[transition-state theory with Eckart tunneling on ωB97M-V//ωB97X-D3(BJ)] the gas-phase oxidative addition IrH(PF3)3 + CH3CH2I → IrH(C2H5)I(PF3)3 (remark: this method missed its lab check on rates; may be far slower at low pressure; backside and radical paths weren't searched): decadic logarithm of the fraction of reactive collisions in the infinite-pressure limit at 100 °C = -16.4, decadic logarithm of the fraction of reactive collisions in the infinite-pressure limit at 200 °C = -14.4, decadic logarithm of the fraction of reactive collisions in the infinite-pressure limit at 300 °C = -13.1, decadic logarithm of the fraction of reactive collisions in the infinite-pressure limit at 400 °C = -12.2